We ran rVV10 on C36H30Te6 in P-1, No. 2 and found that its minimum optical phonon frequency ω_min at the Γ point (imaginary modes negative) is 16.11 cm^-1. We ran GGA-PBEsol on Cd3HgSSe3 in Pm, No. 6 and found that its minimum optical phonon frequency ω_min at the Γ point (imaginary modes negative) is 22.26 cm^-1, its optical absorption threshold at 10 per micron is 2.006 eV, its 589 nm reflectivity is 25.55 %, its index of refraction at 589 nm is 2.943, its extinction coefficient k at 589 nm is 0.515 and its index of refraction at 193 nm is 1.957. We ran GGA-PBEsol on intermetallic NbW4Mo in C2/m, No. 12 and found that its minimum optical phonon frequency ω_min at the Γ point (imaginary modes negative) is 153.0 cm^-1. We ran PET-OMAD-S (machine-learned potential) on Sb6MoO12 in R-3 and found that its minimum optical phonon frequency ω_min at the Γ point (imaginary modes negative) is 51.01 cm^-1. We ran LDA on antifluorite dimagnesium germanide and found that its minimum optical phonon frequency ω_min at the Γ point (imaginary modes negative) is 222.4 cm^-1. When intermetallic Co7Ni5 in Pmm2, No. 25 is calculated with MACE-MPA-0 (machine-learned potential), the minimum optical phonon frequency ω_min at the Γ point (imaginary modes negative) is 109.1 cm^-1. We ran SevenNet-l3i5 (machine-learned potential) on intermetallic Ru3RhNiAl5 in P4mm, No. 99 and found that its minimum optical phonon frequency ω_min at the Γ point (imaginary modes negative) is 48.98 cm^-1. When the copper manganese telluride Cu4MnTe4 in I-42m, No. 121 is calculated with SevenNet-0 (machine-learned potential), the minimum optical phonon frequency ω_min at the Γ point (imaginary modes negative) is 41.44 cm^-1.